At the DFT-PBEsol level, ZrO2 in the antipolar Pbca structure, dual-substituted on the cation sublattice with 6.25% Al and 3.12% W (σ = 0, single SQS configuration, Zr29Al2WO64) (remark: not checked against measurements) shows a shortest pseudocubic lattice parameter of 4.992 Å, a second-longest pseudocubic lattice parameter of 5.052 Å and a longest pseudocubic lattice parameter of 5.218 Å. According to r2SCAN + Landauer transport, the Co-doped Σ7 (321)[-111] symmetric tilt grain boundary of fcc Ir (substitutional solute on the Ir site, 1.21 atoms nm⁻²) (remark: this method missed its lab check on pure metals' clean boundaries; what a magnetic solute adds depends strongly on the functional; may not be converged) has a specific resistance, ↑ spin channel only of 1.62 fΩ m² and a specific resistance of the spin-down channel of 1.59 fΩ m². According to r2SCAN+rVV10, a surface Si atom (bonded to 4 Co and 2 Si, and to Nb of the adsorbate; 1.6 Å below the adsorbate-free surface's top heavy atom) beside reacted NbCl5 (split into Cl3Nb (on Co and Si) and 2 × Cl (on Si)) on clean Si-Co-Si trilayer-terminated CoSi2(111) (surface coverage 0.91 nm⁻²) (remark: other products may be lower) has a min. Si-Co bond distance of 2.20 Å, a longest Si-Co bond distance of 2.29 Å, a shortest Si-Si bond distance of 2.53 Å, a longest Si–Si bond length of 2.58 Å and a Si–Nb(ads) bond length of 2.77 Å. At the rev-vdW-DF2 level, the band of the antisymmetric deformation of CH3 bonded to C (mixed with the scissor of CH2 bonded to C and N; 2 modes per cell) at the reacting site before the step O-Hf(NEtMe)(OH)2* + H2O → O-Hf(OH)3* + HNEtMe (earlier: Hf(NEtMe)4 binds at O-H and loses NEtMe as HNEtMe, then H2O replaces the grafted group's NEtMe with OH, releasing HNEtMe (twice)) on hydroxylated (101) face of α-cristobalite SiO2 with 4.9 OH nm⁻² present as single silanols (cell covering 1.6 square nanometres) (remark: such values missed their lab check in r2SCAN+rVV10) shows an intensity-weighted harmonic frequency ΣI_iω_i/ΣI_i of 1440 1/cm.